With PBE0-D3(BJ), we obtain for the gas-phase reaction SiH3(NHEt) → SiH3 + NHEt (remark: not checked against measurements) a bond dissociation enthalpy at 298 K of 380.4 kJ mol⁻¹ and a reaction entropy change at 298 K, 1 bar of 160 J/(mol K).

With r2SCAN-D4//PBE0-D3(BJ), we obtain for the gas-phase reaction MoF2Cl3 → MoF2Cl2 + Cl a bond dissociation enthalpy at 298 K of 255.8 kJ mol⁻¹.

With r2SCAN-D4//PBE0-D3(BJ), we obtain for the gas-phase reaction ZrCl3(StBu) → ZrCl3 + StBu (remark: not checked against measurements) a bond dissociation enthalpy at 298 K of 350.4 kJ mol⁻¹.

Calculations on the gas-phase reaction SnH3(OtBu) → SnH2(OtBu) + H with CCSD(T)//PBE0-D3(BJ) yield a bond dissociation enthalpy at 298 K of 312.7 kJ mol⁻¹.

With r2SCAN-D4//PBE0-D3(BJ), we obtain for the gas-phase reaction Ta(NEt)Cl3 → Ta(NEt)Cl2 + Cl a bond dissociation enthalpy at 298 K of 478.5 kJ mol⁻¹.

Calculations on the gas-phase reaction LaCl2(NMe2) → LaCl2 + NMe2 with CCSD(T)//PBE0-D3(BJ) (remark: not checked against measurements) yield a bond dissociation enthalpy at 298 K of 366.8 kJ mol⁻¹.

With CCSD(T)//PBE0-D3(BJ), we obtain for the gas-phase reaction Zr(NMe2)3(OMe) → Zr(NMe2)2(OMe) + NMe2 (remark: not checked against measurements) a bond dissociation enthalpy at 298 K of 368.0 kJ mol⁻¹.

With r2SCAN-D4//PBE0-D3(BJ), we obtain for the gas-phase reaction SeHPh → SeH + Ph (remark: not checked against measurements) a bond dissociation enthalpy at 298 K of 296.1 kJ mol⁻¹.

Calculations on the gas-phase reaction SiEtF3 → SiEtF2 + F with PBE0-D3(BJ) yield a bond dissociation enthalpy at 298 K of 656.2 kJ mol⁻¹ and a reaction entropy change at 298 K, 1 bar of 146 J/(mol K).

With r2SCAN-D4//PBE0-D3(BJ), we obtain for the gas-phase reaction Ni(triaz)2 → Ni(triaz) + triaz (triaz: 1,3-diisopropyltriazenido) (remark: not checked against measurements; a ground state's spin is unsure; the program warned about an electronic state) a bond dissociation enthalpy at 298 K of 338.4 kJ mol⁻¹.

Calculations on the gas-phase reaction NiCl2(CO) → NiCl2 + CO with ωB97M(2)//PBE0-D3(BJ) (remark: this method missed its lab check; a ground state's spin is unsure) yield a bond dissociation enthalpy at 298 K of 62.1 kJ mol⁻¹.

With PBE0-D3(BJ), we obtain for the gas-phase reaction SiCl3(hfac) → SiCl3 + hfac (hfac: hexafluoroacetylacetonato) (remark: not checked against measurements) a bond dissociation enthalpy at 298 K of 386.8 kJ mol⁻¹ and a reaction entropy change at 298 K, 1 bar of 206 J/(mol K).

Calculations on the gas-phase reaction Ge(iPr)Cl3 → GeCl3 + iPr with ωB97M-V//PBE0-D3(BJ) yield a bond dissociation enthalpy at 298 K of 307.6 kJ mol⁻¹, a ΔG_rxn at 298 K and 1 bar of 249 kJ mol⁻¹, a ΔG_rxn at 500 K and 1 bar of 209 kJ mol⁻¹ and a ΔG_rxn at 700 K and 1 bar of 169 kJ mol⁻¹.

Calculations on the gas-phase reaction Ir(iPr-amd)(CO)2 → Ir(iPr-amd)(CO) + CO (iPr-amd: N,N'-diisopropylacetamidinato) with r2SCAN-D4//PBE0-D3(BJ) (remark: not checked against measurements) yield a bond dissociation enthalpy at 298 K of 305.2 kJ mol⁻¹.

With PBE0-D3(BJ), we obtain for the gas-phase reaction Lu(OEt)3 → Lu(OEt)2 + OEt (remark: not checked against measurements) a bond dissociation enthalpy at 298 K of 417.0 kJ mol⁻¹ and a reaction entropy change at 298 K, 1 bar of 153 J/(mol K).

Calculations on the gas-phase reaction Ge(OtBu)2 → Ge(OtBu) + OtBu with ωB97M(2)//PBE0-D3(BJ) (remark: not checked against measurements) yield a bond dissociation enthalpy at 298 K of 393.8 kJ mol⁻¹.